Simulation summary

According to PBEsol, hexagonal Cs$_2$NaBi (space group P6$_3$/mmc) has a shear modulus (Hill average) of 6.88 GPa, a Young's modulus (Hill average) of 17.01 GPa, an elastic constant C11 of 22.14 GPa, an elastic constant C12 of 7.48 GPa and an elastic constant C13 of 6.10 GPa.
According to PBEsol, tetragonal Li$_2$BrI (space group P4/mmm) has a bulk modulus of 25 GPa.
At the MS2 level, cubic Fe$_6$PtPd (space group Fm$\bar{3}$m) shows a volume of 12.8 Å³ per atom.
According to r2SCAN, InGaAl2N3P (space group Ima2) has an energy of formation of -0.66 eV per atom.